DFT results

At the sX-LDA level, Na$_{2}$H$_{2}$ClF$_{3}$ (Pm) shows a calculated lowest direct band-gap energy E$_{dir}$ of 5.523 eV. According to DD-RSH-CAM, Zn3S2Te (I-4m2) (-1% uniaxial strain along [001]) has a calculated lowest direct band-gap energy E$_{dir}$ of 2.524 eV. At the r2SCAN level, PbZnCdO$_{4}$ (Imma) shows a calculated lowest direct band-gap energy E$_{dir}$ of 0.222 eV. At the PBEsol0+SOC level, SnSr$_{2}$O$_{3}$Se (Ama2) shows a calculated lowest direct band-gap energy E$_{dir}$ of 3.851 eV. According to PBEsol, ZnY$_{2}$GeO$_{6}$ (R$\bar{3}$) has a calculated lowest direct band-gap energy E$_{dir}$ of 3.763 eV. According to LDA, AgNa2YCl6 (R3) has a calculated lowest direct band-gap energy E$_{dir}$ of 3.588 eV. At the B1WC level, In$_{6}$PAs$_{5}$ (C222) shows a calculated lowest direct band-gap energy E$_{dir}$ of 0.387 eV. At the MS0 level, TiS2 (R3m) (on the lattice of TiSe2) shows a calculated lowest direct band-gap energy E$_{dir}$ of 1.108 eV. At the HSE06 level, Zn$_{3}$HgPb$_{2}$Te$_{6}$ (P3m1) shows a calculated lowest direct band-gap energy E$_{dir}$ of 1.120 eV. At the HSE06 level, Al$_{5}$InAs$_{6}$ (C222) shows a calculated lowest direct band-gap energy E$_{dir}$ of 2.131 eV, a hole eff. mass (directional harmonic avg.) of 0.240 m0, a Hill shear modulus of 41.44 GPa, a modulus of elasticity (Hill average) of 104.4 GPa, a Poisson's ratio (Voigt–Reuss–Hill average) of 0.260 and a theoretical Vickers hardness (H$_{v}$, empirical model) of 6.257 GPa. According to LDA, PdBaO$_{3}$ (P6$_{3}$mc) has a calculated lowest direct band-gap energy E$_{dir}$ of 1.710 eV. According to HSE06, Mg$_{4}$K$_{2}$Cs$_{2}$SbAs$_{3}$ (I4mm) (ε$_{biax}$ = -1.5% in the (001) plane) has a calculated lowest direct band-gap energy E$_{dir}$ of 1.630 eV, an E$_{strain}$ of 2.361 meV per atom and an average of the two in-plane principal stresses (tension taken as positive) of -0.827 GPa.